{"compound": "monoclinic ordered TiSi0.875Ge0.125", "space_group": "C2/m, monoclinic", "method": "DFT-PBE", "D(E) averaged from about 0.4 eV below to about 0.4 eV above EF [states/eV per atom]": 0.591}
{"compound": "Pt4NiPdSi3", "space_group": "Pm", "method": "DFT (r2SCAN)", "D(E) averaged from about 0.4 eV below to about 0.4 eV above EF [states/eV per atom]": 0.219}